First-principles data

Q: What does transition-state theory on ωB97M-V//r²SCAN+rVV10 give for the reaction Si2H6(g) → SiH3* + SiH3* (dissociative adsorption) at the two atoms of one dimer (bare Si and bare Si) on otherwise H-covered Si0.5Ge0.5(001)-2×1 (2.46 nm² cell) (remark: r2SCAN+rVV10 missed its lab check on barriers; one random arrangement of the alloy)?
A: The log10 of the rate constant of crossing the barrier in s⁻¹ (from the adsorbed state, 800 °C) is 9.8 and the log10 of the rate constant of crossing the barrier in s⁻¹ (from the adsorbed state, 1000 °C) is 10.2.

Task: estimate the transition-state theory on r²SCAN+rVV10 result for the etch step (*Si)2SiF2 + HF(g) + NH3(g) → (*Si)SiF3 + *SiH + NH3(g) (HF breaking the Si-Si back bond, with NH3 as the proton's relay; once the site has reacted with 1 HF) on Si(111) capped by a monolayer of H, one on each topmost Si (cell area 1.15 nm²) (remark: this method missed its lab check on barriers).
Answer: log10 of the rate constant of crossing the barrier in s⁻¹ (from an intermediate, 25 °C) 2.1, log10 of the rate constant of crossing the barrier in s⁻¹ (from an intermediate, 250 °C) 6.9 and log10 of the rate constant of crossing the barrier in s⁻¹ (from an intermediate, 600 °C) 9.6

Q: What does transition-state theory on RPBE//r²SCAN+rVV10 give for the reaction BH3(g) → BH2* + H* (dissociative adsorption) at the two atoms of one dimer (bare Ge and bare Ge) on clean Si₀.₇₅Ge₀.₂₅(001)-(2×1) strained to Si (−1.0%) (surface supercell of 2.36 nm²) (remark: r2SCAN+rVV10 missed its lab check on barriers; one random arrangement of the alloy)?
A: The log10 of the rate constant of crossing the barrier in s⁻¹ (from the adsorbed state, 400 °C) is 11.9, the log10 of the rate constant of crossing the barrier in s⁻¹ (from the adsorbed state, 600 °C) is 12.2 and the log10 of the rate constant of crossing the barrier in s⁻¹ (from the adsorbed state, 800 °C) is 12.4.

Q: What does transition-state theory on RPBE//r²SCAN+rVV10 give for the reaction Cl* + H* → HCl(g) (recombinative desorption) at the two atoms of one dimer (Si-Cl and Si-H) on Si(001) 2×1 surface, H-terminated away from the reaction site, with one C atom in the nearest top-layer site of the same kind not bonded to the reaction site (surface supercell of 2.36 nm²) (remark: r2SCAN+rVV10 missed its lab check on barriers; the products lie above the transition state; the saddle may be that of another motion)?
A: The log10 of the rate constant of crossing the barrier in s⁻¹ (400 °C) is -4.5, the log10 of the rate constant of crossing the barrier in s⁻¹ (600 °C) is -0.3, the log10 of the rate constant of crossing the barrier in s⁻¹ (800 °C) is 2.4 and the log10 of the rate constant of crossing the barrier in s⁻¹ (1000 °C) is 4.2.

Task: estimate the transition-state theory on HSE06-D3(BJ)//r²SCAN+rVV10 result for the reaction N-H* + SiH3(NiPr2) → N-SiH3* + HNiPr2 (first ligand exchange) on NH₂- and H-covered AlN(10-10), each outermost Al bearing one NH₂ and each outermost N one H (surface supercell of 0.93 nm²) (remark: r2SCAN+rVV10 missed its lab check on barriers; a higher saddle may lie on the way).
Answer: log10 of the rate constant of crossing the barrier in s⁻¹ (from the adsorbed state, 100 °C) 2.2, log10 of the rate constant of crossing the barrier in s⁻¹ (from the adsorbed state, 200 °C) 4.1, log10 of the rate constant of crossing the barrier in s⁻¹ (from the adsorbed state, 300 °C) 5.3 and log10 of the rate constant of crossing the barrier in s⁻¹ (from the adsorbed state, 400 °C) 6.1

Q: What does transition-state theory on rev-vdW-DF2//r²SCAN+rVV10 give for the reaction O-Hf(NEt2)3* → O-HfH(NEt2)2* + EtN=CHMe (β-hydride elimination; following O-H* + Hf(NEt2)4 → O-Hf(NEt2)3* + HNEt2; the grafted Hf is bonded to one O and one OH of the surface) on hydroxylated α-cristobalite SiO₂(101) with 4.9 single silanols per nm² (surface supercell of 1.63 nm²) (remark: not checked against measurements; the products lie above the transition state)?
A: The log10 of the rate constant of crossing the barrier in s⁻¹ (100 °C) is -9.5, the log10 of the rate constant of crossing the barrier in s⁻¹ (200 °C) is -4.8, the log10 of the rate constant of crossing the barrier in s⁻¹ (300 °C) is -1.7 and the log10 of the rate constant of crossing the barrier in s⁻¹ (400 °C) is 0.4.

Task: estimate the transition-state theory on rev-vdW-DF2//r²SCAN+rVV10 result for the reaction Sb (second layer) + Si (top layer) → Sb (top layer) + Si (second layer) (direct exchange between the top two layers; the two bonded atoms swap places directly, with no adatom or vacancy to help) on clean Si(001)-2×1 with −1.5% in-plane biaxial strain (surface supercell of 2.29 nm²) (remark: not checked against measurements).
Answer: log10 of the rate constant of crossing the barrier in s⁻¹ (400 °C) 9.6, log10 of the rate constant of crossing the barrier in s⁻¹ (600 °C) 10.5, log10 of the rate constant of crossing the barrier in s⁻¹ (800 °C) 11.0 and log10 of the rate constant of crossing the barrier in s⁻¹ (1000 °C) 11.4

Task: estimate the transition-state theory on rev-vdW-DF2//r²SCAN+rVV10 result for the reaction Ge-H* + MoO2Cl2 → Ge-Cl* + MoHO2Cl (ligand's swap with surface hydrogen) on Ge(100)-2×1 with both atoms of every dimer capped by a single H (surface supercell of 1.28 nm²) (remark: not checked against measurements; the products lie above the transition state).
Answer: log10 of the rate constant of crossing the barrier in s⁻¹ (from the adsorbed state, 300 °C) 5.7 and log10 of the rate constant of crossing the barrier in s⁻¹ (from the adsorbed state, 400 °C) 6.7

Task: estimate the transition-state theory on RPBE//r²SCAN+rVV10 result for the etch step Br2(g) → Br (on 1 Ga) + Br (on 1 N) (Br2 breaking its Br-Br bond) on clean GaN(10-10) surface (in-plane cell area of 0.99 nm²) (remark: not checked against measurements; a lower path may exist).
Answer: log10 of the rate constant of crossing the barrier in s⁻¹ (from the adsorbed state, 25 °C) 8.8, log10 of the rate constant of crossing the barrier in s⁻¹ (from the adsorbed state, 250 °C) 10.3 and log10 of the rate constant of crossing the barrier in s⁻¹ (from the adsorbed state, 600 °C) 11.1

Task: estimate the transition-state theory on rev-vdW-DF2//r²SCAN+rVV10 result for the reaction Et* + H* → C2H6 (ligand's removal by adsorbed hydrogen; following C2H6 → Et* + H*) on bare Rh(111) (0.99 nm² cell) (remark: not checked against measurements; its electronic state is in doubt; r2SCAN+rVV10's magnetism here may be an artefact).
Answer: log10 of the rate constant of crossing the barrier in s⁻¹ (100 °C) 6.2, log10 of the rate constant of crossing the barrier in s⁻¹ (200 °C) 7.9, log10 of the rate constant of crossing the barrier in s⁻¹ (300 °C) 8.9 and log10 of the rate constant of crossing the barrier in s⁻¹ (400 °C) 9.7

Q: What does transition-state theory on r²SCAN+rVV10 give for the reaction O-H* + Ta(NtBu)(NEt2)3 → O-Ta(NtBu)(NEt2)2* + HNEt2 (first ligand exchange) on hydroxylated monoclinic HfO2(-111), with 2.3 terminal OH and 2.3 bridging OH per nm² (1.31 nm² cell) (remark: this method missed its lab check on barriers; the products lie above the transition state)?
A: The log10 of the rate constant of crossing the barrier in s⁻¹ (from the adsorbed state, 100 °C) is 10.0, the log10 of the rate constant of crossing the barrier in s⁻¹ (from the adsorbed state, 200 °C) is 10.4, the log10 of the rate constant of crossing the barrier in s⁻¹ (from the adsorbed state, 300 °C) is 10.7 and the log10 of the rate constant of crossing the barrier in s⁻¹ (from the adsorbed state, 400 °C) is 10.9.

Q: What does transition-state theory on HSE06-D3(BJ)//r²SCAN+rVV10 give for the reaction In (adatom) + Sb (top layer) → In (top layer) + Sb (adatom) (an adatom's exchange into the top layer) on clean Si(001)-2×1, with its top layer of Sb (2.36 nm² cell) (remark: not checked against measurements; its electronic state is in doubt)?
A: The log10 of the rate constant of crossing the barrier in s⁻¹ (400 °C) is 2.1, the log10 of the rate constant of crossing the barrier in s⁻¹ (600 °C) is 4.4, the log10 of the rate constant of crossing the barrier in s⁻¹ (800 °C) is 5.7 and the log10 of the rate constant of crossing the barrier in s⁻¹ (1000 °C) is 6.7.